Calculated properties

1. Mg2Pb3 [R-3m], +2.4% shear strain between [0001] and [11-20]: PET-OMAD-S (machine-learned potential) frequency of the lowest Γ-point optical mode (negative values denote imaginary frequencies) 13.48 cm^-1
2. cubic antiperovskite Sr3SnO, [001] axis strained by +1.6%, remaining dimensions unchanged: optPBE-vdW frequency of the lowest Γ-point optical mode (negative values denote imaginary frequencies) 70.44 cm^-1
3. ramsdellite titanium dioxide, under 5 GPa pressure: rigid-ion Morse (force field) frequency of the lowest Γ-point optical mode (negative values denote imaginary frequencies) 71.65 cm^-1
4. Ti2GaN [R-3m], +2.25% shear strain between [1-100] and [0001]: PET-OMat-S (machine-learned potential) frequency of the lowest Γ-point optical mode (negative values denote imaginary frequencies) 123.6 cm^-1
5. AgTl2AsS2 [I-4m2], under 1 GPa pressure: r²SCAN frequency of the lowest Γ-point optical mode (negative values denote imaginary frequencies) 21.50 cm^-1
6. InNi2Ga [P4/mmm]: vdW-DF2 frequency of the lowest Γ-point optical mode (negative values denote imaginary frequencies) 71.35 cm^-1
7. TaWZr2C4 [P2/m]: PET-OMat-S (machine-learned potential) frequency of the lowest Γ-point optical mode (negative values denote imaginary frequencies) 87.91 cm^-1
8. Zn2SnSiAs4 [I-42m]: r²SCAN frequency of the lowest Γ-point optical mode (negative values denote imaginary frequencies) 71.50 cm^-1
9. AuNO2F6 [P2/m]: r²SCAN+D3(BJ) frequency of the lowest Γ-point optical mode (negative values denote imaginary frequencies) 40.37 cm^-1
10. Y2SnS [R-3m], in the Y2GeS lattice: r²SCAN frequency of the lowest Γ-point optical mode (negative values denote imaginary frequencies) 141.4 cm^-1
11. LaAgTe [P4/nmm], [100] axis strained by +1.5%, remaining dimensions unchanged: GGA-PBEsol frequency of the lowest Γ-point optical mode (negative values denote imaginary frequencies) 31.68 cm^-1
12. IrPtNi2Ge2 [P4mm]: GGA-PBEsol frequency of the lowest Γ-point optical mode (negative values denote imaginary frequencies) 76.25 cm^-1, ρab (phonon-limited, 300 K) 39.25 μΩ-cm, phonon resistivity ρph parallel to c at T = 300 K 31.09 μΩ-cm, λ 0.329, electron mean free path λ (300 K) 4.712 nm
13. Sc6Ag4AlIn [I4/mmm], in the Sc6Cu4AlIn lattice: PET-OMat-S (machine-learned potential) frequency of the lowest Γ-point optical mode (negative values denote imaginary frequencies) 62.87 cm^-1
14. Li2MgTiSe4 [I-4]: SevenNet-l3i5 (machine-learned potential) frequency of the lowest Γ-point optical mode (negative values denote imaginary frequencies) 56.72 cm^-1
15. ReWSe3Te [P3m1]: r²SCAN+D3(BJ) frequency of the lowest Γ-point optical mode (negative values denote imaginary frequencies) 21.02 cm^-1
16. MgAl2Se4 [I-4]: PET-MAD-S 1.6 (machine-learned potential) frequency of the lowest Γ-point optical mode (negative values denote imaginary frequencies) 86.14 cm^-1, lattice thermal conductivity at 300 K, averaged over x, y and z 9.084 W/(m K), lattice thermal conductivity perpendicular to the c axis at 300 K 8.292 W/(m K), c-axis phonon thermal conductivity κph at T = 300 K 10.67 W/(m K), mean κ_lat of the monoisotopic crystal at T = 300 K 9.491 W/(m K)
17. LuHfNbO6 [P-31c]: GGA-PBEsol frequency of the lowest Γ-point optical mode (negative values denote imaginary frequencies) 49.97 cm^-1, average ε∞ 4.952, long-wavelength refractive index n∞ averaged over polarisation directions 2.225, birefringence n∥ − n⊥ relative to the optic axis -0.263
18. MgZr3N [Pmmm], under uniaxial strain of -1.2% in the [100] direction: r²SCAN frequency of the lowest Γ-point optical mode (negative values denote imaginary frequencies) 130.0 cm^-1
19. In3P2Sb [P3m1]: GGA-PBEsol frequency of the lowest Γ-point optical mode (negative values denote imaginary frequencies) 34.05 cm^-1, lattice thermal conductivity at 300 K, averaged over x, y and z 10.75 W/(m K), lattice thermal conductivity perpendicular to the c axis at 300 K 11.84 W/(m K), c-axis phonon thermal conductivity κph at T = 300 K 8.569 W/(m K), mean κ_lat of the monoisotopic crystal at T = 300 K 10.79 W/(m K)
20. Sc2Ag3 [I4/mmm], under 2.5 GPa pressure: HSE06 frequency of the lowest Γ-point optical mode (negative values denote imaginary frequencies) 96.45 cm^-1
21. CuAu2AgIn [P3m1]: r²SCAN frequency of the lowest Γ-point optical mode (negative values denote imaginary frequencies) 45.58 cm^-1
22. Zr2NiSb [Amm2]: r²SCAN frequency of the lowest Γ-point optical mode (negative values denote imaginary frequencies) 75.81 cm^-1
23. MgCd4Se3Te2 [R3m]: r²SCAN frequency of the lowest Γ-point optical mode (negative values denote imaginary frequencies) 22.00 cm^-1, lattice thermal conductivity at 300 K, averaged over x, y and z 4.776 W/(m K), lattice thermal conductivity perpendicular to the c axis at 300 K 5.292 W/(m K), mean κ_lat of the monoisotopic crystal at T = 300 K 4.871 W/(m K)
24. BaSrCdAs2 [Cmc21], under biaxial strain of -1% in the (001) plane: PET-OMat-S (machine-learned potential) frequency of the lowest Γ-point optical mode (negative values denote imaginary frequencies) 59.35 cm^-1
25. TiPd7 [Fm-3m], ε_biax = +3% in the (001) plane, all other strains zero: PET-OMat-S (machine-learned potential) frequency of the lowest Γ-point optical mode (negative values denote imaginary frequencies) -26.83 cm^-1
26. L12 TiRh3, under uniaxial strain of +1.5% in the [111] direction: HSE03 frequency of the lowest Γ-point optical mode (negative values denote imaginary frequencies) 159.0 cm^-1
27. BaPd2Sn2 [C2/m], +2.4% uniaxial strain along [100]: MACE-MPA-0 (machine-learned potential) frequency of the lowest Γ-point optical mode (negative values denote imaginary frequencies) 54.59 cm^-1
28. RbOsF6 [R-3]: HSE06 frequency of the lowest Γ-point optical mode (negative values denote imaginary frequencies) 29.65 cm^-1
29. Al2Se5 [I4/m], under biaxial strain of -0.5% in the (001) plane: r²SCAN+D3(BJ)-ATM frequency of the lowest Γ-point optical mode (negative values denote imaginary frequencies) 102.6 cm^-1, average ε∞ 8.620, long-wavelength refractive index n∞ averaged over polarisation directions 2.936, birefringence n∥ − n⊥ relative to the optic axis -0.760
30. ZrTi2B6 [R-3m], in the Ti2GaB6 lattice: HSE06 frequency of the lowest Γ-point optical mode (negative values denote imaginary frequencies) 307.6 cm^-1
31. SiGeN2O [P1], under biaxial strain of +1.5% in the (001) plane: GGA-PBEsol frequency of the lowest Γ-point optical mode (negative values denote imaginary frequencies) 141.4 cm^-1
32. TiSi2C3 [Imm2]: r²SCAN frequency of the lowest Γ-point optical mode (negative values denote imaginary frequencies) 227.3 cm^-1